r2SCAN meta-GGA run on RuTi3Zr2N6 (space group C2/m, monoclinic), (010) surface plane, thickness t = 9.2 Å finished: work function φ = 2.99 eV
optB88-vdW run on Ti2PdSi2 (space group P4/mbm), (100) surface, 9.3 Å film finished: work function φ = 3.90 eV